First-principles data

formula  space group  system  theory  remark  formation energy relative to that of C's most stable site (extreme Al-rich limit, where a native defect costs no energy) [eV]  formation energy relative to that of C's most stable site (extreme Ni-rich limit, where a native defect costs no energy) [eV]  formation energy relative to that of C's most stable site (chemical potentials midway between their two extremes) [eV]
Al3Ni  Pnma, No. 62  C_i-V_Al associate, V_Al on the 4c site  RPBE  not checked against measurements  1.51  0.51  0.80